Computed values

monoclinic GaInPt2Pd2Na4 (space group P2/m)
functional: r2SCAN
rigidity modulus: 19 GPa
E-modulus: 50 GPa

TiSn4Ge3O12 (space group P-1)
functional: r2SCAN
rigidity modulus: 26 GPa
E-modulus: 62 GPa

tetragonal TiSiSe (space group P4/nmm)
functional: PBEsol
rigidity modulus: 86 GPa
E-modulus: 210 GPa

tetragonal LiBO2 (lithium metaborate) (space group I-42d)
functional: r2SCAN
rigidity modulus: 121 GPa
E-modulus: 293 GPa

orthorhombic GaTeI (space group Pnma)
functional: r²SCAN+rVV10
rigidity modulus: 10.9 GPa
E-modulus: 27.4 GPa

hexagonal ZrN (zirconium nitride) (space group P6_3/mmc)
functional: r2SCAN
rigidity modulus: 155 GPa
E-modulus: 388 GPa
measured: ZrN (NaCl type, Fm-3m): shear modulus = 159 GPa; ZrN (fcc, Fm-3m): Young's modulus = 510 GPa

tetragonal IrOs (space group P4/nmm)
functional: r2SCAN
rigidity modulus: 263 GPa
E-modulus: 648 GPa

rhombohedral bismuth (space group R-3m)
functional: r²SCAN+rVV10
rigidity modulus: 17 GPa
E-modulus: 44 GPa
measured: shear modulus = 12.16 GPa (slowly cooled), Young's modulus = 31.7 GPa (298 K)